We ran rev-vdW-DF2 on CCO* → C2* + O* on Ir(100) (remark: not checked against measurements) and found that its reaction energy with each species adsorbed separately is 0.97 eV. We ran rev-vdW-DF2//r2SCAN+rVV10 on the etch step *TaF3 + *F → TaF4(g) (the Ta is an adatom, and takes F from the terrace) on (110) surface of tantalum carrying 7.3 F per nm² on the terrace (1.23 nm² cell) (remark: not checked against measurements; its electronic state is in doubt; the open-shell product is less sure) and found that its E_rxn to the isolated products is 2.30 eV. When the MoSi2(110) surface step MoF5(a) → MoF4(a) + F(a) (tetragonal phase, Mo/Si-terminated) is calculated with r2SCAN+rVV10//rev-vdW-DF2 (remark: this method puts whole depositions too far uphill), the reaction energy with each species adsorbed separately is -0.61 eV. When the reaction I* + H* → HI(g) (recombinative desorption) at an adatom and the nearest rest atom (Ge-I and Sn-H) on otherwise clean adatom-reconstructed Ge(111)-2×2 surface (1.66 nm² cell) is calculated with r2SCAN+rVV10 (remark: not checked against measurements), the reaction energy ΔE_r to the isolated products is 1.33 eV, the reaction energy with products still adsorbed is 0.98 eV and the desorption energy of the gaseous product is 0.35 eV. When the etch step (*F)(*S)(*SH)ZnF → the surface without it + ZnF2(g) (ZnF2 leaving; once the site has reacted with 2 HF) on bare zinc-blende ZnS(110) (1.22 nm² cell) is calculated with HSE06-D3(BJ)//r2SCAN+rVV10 (remark: not checked against measurements), the E_rxn to the isolated products is 1.63 eV. When the reaction O-H* + Hf(NMe2)4 → O-Hf(NMe2)3* + HNMe2 (first ligand exchange) on hydroxylated monoclinic HfO2(-111), with 2.3 terminal OH, 2.3 bridging OH and 2.3 H2O per nm² (1.31 nm² cell) is calculated with HSE06-D3(BJ)//r2SCAN+rVV10 (remark: not checked against measurements), the final-state energy with the by-product desorbed, referenced to the isolated reactants is -2.57 eV, the E(separated products) − E(separated reactants) at the best site found is -3.11 eV, the net energy change for adsorption plus surface reaction, starting from separated reactants and excluding product desorption is -3.01 eV and the desorption energy of the gas-phase product is 0.44 eV. We ran optB88-vdW//rev-vdW-DF2 on the conversion of surface-bound RhCl(PF3)2 and Al(CH3)2 into surface-bound Al(CH3)2Cl and Rh(PF3)2 on Rh(100) (remark: this method puts whole depositions too far uphill; a bond is so stretched that an adsorbate may be little more than its pieces; a ligand is bound by another atom than usual) and found that its reaction energy with each species adsorbed separately is -0.08 eV. We ran optB88-vdW//rev-vdW-DF2 on the reaction Ti(CH3)Cl3* + SiH3* → Ti(CH3)Cl2* + SiH3Cl* on the Si/Ti-terminated Ti5Si3(0001) surface (remark: this method puts whole depositions too far uphill; the program warned about an electronic state) and found that its reaction energy with each species adsorbed separately is -0.32 eV.